formula, space group, case, theory, remark, surface energy per unit area [J/m^2]
HfN2Ti (010), Pmmn, film 6.6 angstroms in thickness, PET-OMAD-S (machine-learned potential), -, 1.36
SiTi (100), Cmmm, film 14.5 angstroms in thickness, DFT-PBEsol, -, 1.77
tetragonal Al3Zr (100), -, film 6.0 angstroms in thickness, DFT-r2SCAN, -, 1.84
Pb2SSe (11-20), R-3m, film 6.4 angstroms in thickness, CHGNet 0.3.0 (machine-learned potential), -, 0.21
C2GeSi2Sn (11-20), P3m1, film 5.2 angstroms in thickness, DFT-PBEsol, -, 1.10
AlCu (110), P4/mmm, film 10.3 angstroms in thickness, RPBE+D3, doubtful: it includes the strain energy of another functional's geometry, 1.63
rock-salt InN, Fm-3m, "(001) surface, 4.7 Å film", SevenNet-l3i5 (machine-learned potential), -, 0.63
Ag4Al, R-3m, "(10-11) surface, 10.0 Å film", DFT-PBEsol, -, 1.06